Computed values

| formula | space group | theory | remark | formation enthalpy [eV/atom] |
|---|---|---|---|---|
| Co₃CrS₆ | R3̄, rhombohedral | PBEsol | - | -0.58 |
| Ti₂LaNaO₆ | P4/mmm, tetragonal | PBEsol | - | -3.11 |
| Sn₅Ge₃Si₄ | P3m1, trigonal | PBEsol | - | 0.14 |
| HfVN2 | Pmmn | PBEsol | not the ground state; doubtful | -1.54 |
| ZrW₂S₅Te | P3m1, trigonal | optB88-vdW | - | -0.98 |
| YNiAl4Si2 | R-3m | r2SCAN | - | -0.50 |
| WLiAgO₄ | I4̄, tetragonal | HSE06 | - | -1.76 |
| BeMg2SSe2 | Imm2 | PBEsol | - | -1.08 |
| Pb₃Rb₂Te₅ | C2/m, monoclinic | PET-MAD-S 1.6 (machine-learned potential) | - | -0.67 |
| Al₃Mn₃SiGe₂ | Aem2, orthorhombic | MACE-MPA-0 (machine-learned potential) | - | -0.23 |
| Ni₂MnZr | Pmmm, orthorhombic | SevenNet-l3i5 (machine-learned potential) | not the ground state | -0.26 |
| Fe₅USi₃ | P4/mmm, tetragonal | PBEsol | doubtful | -0.49 |